formula, case, theory, remark, energy of the segregated solute minus that of the solute at an interstitial site in bulk NiSi2 [eV]
interstitial C at the coincidence interface of Si-terminated NiSi2(111) with O-terminated α-quartz SiO2(0001), "most stable interstitial site, 0.88 nm² per solute atom, 7:4 coincidence of surface unit cells, 19.1° in-plane rotation, strain in SiO2 of 2.4% and 2.4%", r2SCAN, "not checked against measurements; an idealized interface, with no sites tried inside the SiO2; the partner has distorted", -2.25